Computed values

(101)-oriented alpha-cristobalite SiO₂ with 4.9 Q3 Si-OH surface sites per nm², band of the O-H stretch of hydrogen-bonded OH bonded to Si (one mode per cell) at the reacting site after the step O-H* + Hf(NEt2)4 → O-Hf(NEt2)3* + HNEt2, lateral cell size 1.6 nm²
functional: r²SCAN+rVV10
remark: such values missed their lab check in r2SCAN+rVV10; the product may have lower forms
harmonic frequency: 2632 1/cm
harmonic frequency ω of the deuterated analog (D for H): 1937 1/cm